Calculated properties

Compound	Symmetry	Case	Method	Remark	Result
GaMn₂Ta	P4/mmm	substitutional Zn on the Ga site, 1/8 substitution	PBEsol+DMFT	-	largest lasting moment of a d shell in the paramagnet 1.274 μB; largest instantaneous moment of a d shell 2.276 μB
C₅PtTi₇	Cm	well-separated dopants	r2SCAN+SOC	doubtful: it includes the strain energy of another functional's geometry	interaction energy of the pair (negative for attraction) 1.063 eV
TaNb3Mo4	Pmmm	Pb substituting for Mo (next to 4 Nb and 4 Ta), 1 in 16	OFR2	doubtful: it includes the strain energy of another functional's geometry	substitution energy 1.70 eV
L12 Fe₃Ga	-	substitutional Ti on the Ga site, doped with 25% titanium	DFT-r2SCAN	doubtful	density of states within about 0.4 eV of the Fermi level 0.631 states/eV per atom; spin polarisation near the Fermi level -43.45 %; net spin moment of the cell 28.85 μB; largest spin moment on one atom 2.643 μB